DFT results

DFT (r2SCAN) predicts that HfSb (P63/mmc) has a cell volume per atom of 24.2 Å³/atom.
DFT (r2SCAN) predicts that B2 Co2 La1 (I4/mmm, #139) has a cell volume per atom of 13.2 Å³/atom.